1. CuPtTe4 (space group P2/m, no. 10): r²SCAN+rVV10 NN Cu–Te separation 2.65 angstrom, NN Pt–Te separation 2.68 angstrom
2. SrPt2In (space group Pmma, no. 51): r²SCAN interband ε_2 at 0.5 eV 40, interband ε_2 at 0.75 eV 31, interband ε_2 at 1 eV 27, interband ε_2 at 1.25 eV 28, interband ε_2 at 1.5 eV 21, interband ε_2 at 2 eV 14